{"compound": "Zr4C3O", "space_group": "Cmmm, No. 65", "method": "anisotropic Eliashberg theory in r2SCAN", "superconducting transition temperature from anisotropic Eliashberg theory in r2SCAN, including any correction for spin-orbit coupling [K]": 0.7}
{"compound": "Y3S4", "space_group": "Cmmm, No. 65", "method": "anisotropic Eliashberg theory in r2SCAN", "superconducting transition temperature from anisotropic Eliashberg theory in r2SCAN, including any correction for spin-orbit coupling [K]": 0.1}
{"compound": "Zr8C4N", "space_group": "R-3m, No. 166", "method": "anisotropic Eliashberg theory in r2SCAN", "superconducting transition temperature from anisotropic Eliashberg theory in r2SCAN, including any correction for spin-orbit coupling [K]": 0.0}
{"compound": "Sc2RuSi2", "space_group": "C2/m", "system": "spin-orbit: if heavy", "method": "anisotropic Eliashberg theory in r2SCAN", "superconducting transition temperature from anisotropic Eliashberg theory in r2SCAN, including any correction for spin-orbit coupling [K]": 0.7}